amorphous oxide with a metal composition of In:Ga:Zn = 10:1:1, interstitial H (charge -1; with two electrons trapped on metals) by r²SCAN (remark: not checked against measurements; a learned potential made the glass; with the core hole its sign may differ; most sites may ionize in a larger cell; some sites aren't minima in HSE06; most sites include a lasting rearrangement of the glass; most sites are probably less stable than at charge +1) -> scatter (1σ) of the initial-state O 1s binding-energy shift (among 30 sites, each averaged over the O other than a hydroxyl's within 4 Å of the defect, relative to the same atoms without it) 0.08 eV
amorphous indium zinc oxide with an atomic In:Zn ratio of 1:5, interstitial H (charge -1) by r²SCAN (remark: not checked against measurements; a learned potential made the glass; with the core hole its sign may differ; some sites aren't minima in HSE06; some sites include a lasting rearrangement of the glass; most sites probably have a lower form) -> scatter (1σ) of the initial-state O 1s binding-energy shift (among 24 sites, each averaged over the O within 4 Å of the defect, relative to the same atoms without it) 0.11 eV